- tetragonal Th8Cd3Cu (P422, #89), aluminum substituting for cadmium (AlCd) (site 3 of 3), 1-in-6 replacement: PET-OMat-S (machine-learned potential) ΔE_sub -0.56 eV
- Hf2CSn MAX phase (P63/mmc), Al substituting for Sn, 1 in 8: r2SCAN ΔE_sub 0.02 eV
- CdS (I4/mmm), Al substituting for Cd, under +3% of biaxial strain in the (001) plane, 1 in 16: SCAN (remark: doubtful: it includes the strain energy of another functional's geometry) ΔE_sub -0.65 eV
- orthorhombic Pb4SSe2Te (Pmmm, #47), arsenic substituting for sulfur (AsS), 1-in-4 replacement: r2SCAN (remark: doubtful) ΔE_sub 1.63 eV
- rhombohedral Al2PAs (R3m, #160), tin substituting for aluminum (SnAl) (next to 1 As and 3 P), 1-in-14 replacement: PET-OMat-S+D3(BJ) (machine-learned potential) ΔE_sub 1.28 eV
- tetragonal WReO6 (P4/mmm, #123), niobium substituting for rhenium (NbRe), 1-in-4 replacement: PBE (remark: doubtful: it includes the strain energy of another functional's geometry) ΔE_sub -2.27 eV
- monoclinic HfTiS4 (Pc, #7), chlorine substituting for sulfur (ClS) (site 4 of 4), 1-in-16 replacement: PBEsol (remark: doubtful: it includes the strain energy of another functional's geometry) ΔE_sub -0.38 eV
- monoclinic silver diphosphide (P21/c, #14), germanium substituting for phosphorus (GeP) (5-fold site), 1-in-16 replacement: LDA (remark: doubtful: it includes the strain energy of another functional's geometry) ΔE_sub 0.47 eV
- C15 ZrMo2, titanium substituting for zirconium (TiZr), 1-in-8 replacement: PET-MAD-S 1.6 (machine-learned potential) ΔE_sub 0.32 eV
- wurtzite SnC (P63mc), Al substituting for Sn, 1 in 18: PET-OMat-S (machine-learned potential) ΔE_sub -0.98 eV
- Al2NP (R3m), Si substituting for Al (4-fold site), 1 in 26: PET-MAD-S 1.6 (machine-learned potential) ΔE_sub 0.24 eV
- InGa4Al2Sb7 (P1), Ge substituting for Al (site 2 of 2), 1 in 4: PBE (remark: doubtful) ΔE_sub 0.83 eV
- cubic LiGa3 (Pm-3m, #221), zirconium substituting for lithium (ZrLi), 1-in-8 replacement: PBEsol ΔE_sub -1.06 eV
- trigonal SnSi4C5 (P3m1, #156), nitrogen substituting for carbon (NC) (site 1 of 5), 1-in-20 replacement: SevenNet-l3i5 (machine-learned potential) ΔE_sub -0.78 eV
- Bi2Pd (I4/mmm), Sn substituting for Bi, under -1.2% of biaxial strain in the (001) plane, 1 in 18: vdW-DF-C09 (remark: doubtful: it includes the strain energy of another functional's geometry) ΔE_sub -0.24 eV
- trigonal Ga5Al3N8 (P3m1, #156), mercury substituting for gallium (HgGa) (site 2 of 5), 1-in-15 replacement: PET-OMat-S (machine-learned potential) ΔE_sub 4.73 eV
- trigonal Mg2ZnO3 (P-3m1, #164), antimony substituting for magnesium (SbMg), +1.2% equibiaxial strain in (0001) ∥ cubic {111}, replacing 1 in every 8: PBEsol ΔE_sub 7.87 eV
- trigonal Ti2Si3C5 (P3m1, #156), vanadium substituting for titanium (site 1 of 2), 1-in-6 replacement: r2SCAN ΔE_sub 0.93 eV
- Si5GeN8 (Pm), C substituting for N (site 3 of 8), 1 in 16: revPBE+D3(BJ) (remark: doubtful: it includes the strain energy of another functional's geometry) ΔE_sub 3.20 eV
- tetragonal TaIrCo2 (P4/mmm, #123), palladium substituting for iridium (PdIr), 1-in-8 replacement: PBE ΔE_sub 0.54 eV
- monoclinic W2S3Se (C2/m, #12), iron substituting for tungsten (FeW) (next to 4 S and 2 Se), 1-in-8 replacement: MACE-MPA-0+D3(BJ) (machine-learned potential) ΔE_sub 1.93 eV
- trigonal lanthanum oxyselenide (P-3m1, #164), sulfur substituting for selenium (SSe), 1-in-6 replacement: PET-OMat-S+D3(BJ) (machine-learned potential) ΔE_sub -0.47 eV
- Cd3Se2Te (P-3m1), Bi substituting for Te, 1 in 4: r2SCAN ΔE_sub 1.23 eV
- monoclinic Sc3InGa2N6 (Cm, #8), silicon substituting for gallium (SiGa) (site 2 of 2), 1-in-4 replacement: r2SCAN ΔE_sub 0.37 eV
- trigonal TaSiC2 (P3m1, #156), gallium substituting for silicon (GaSi) (site 2 of 3), 1-in-12 replacement: r2SCAN ΔE_sub 1.40 eV
- orthorhombic MgZn2O3 (Pmm2, #25), yttrium substituting for magnesium (YMg), 1-in-8 replacement: r²SCAN+D3(BJ) ΔE_sub -0.54 eV
- trigonal TaBGe2 (P3m1, #156), phosphorus substituting for germanium (PGe) (7-fold site), 1-in-18 replacement: PBEsol ΔE_sub -0.15 eV
- monoclinic Ga4Al3Sb7 (Cm, #8), tellurium substituting for antimony (TeSb) (site 1 of 7), 1-in-21 replacement: PBEsol (remark: doubtful) ΔE_sub 0.12 eV
- CdI2-type MgBr2 (P-3m1), Se substituting for Br, under -0.5% of biaxial strain in the (0001) plane, 1 in 18: LDA (remark: doubtful: it includes the strain energy of another functional's geometry) ΔE_sub 2.99 eV
- Fe4PtNi3 (Cmmm), Zn substituting for Pt, 1 in 4: PBE ΔE_sub 0.53 eV
- trigonal Pb3S2Se (P-3m1, #164), chlorine substituting for sulfur (ClS), 1-in-8 replacement: PET-MAD-S 1.6 (machine-learned potential) ΔE_sub -0.18 eV
- cubic RbCdF3 (Pm-3m), K substituting for Rb, 1 in 8: BLYP+D3 (remark: doubtful) ΔE_sub 0.15 eV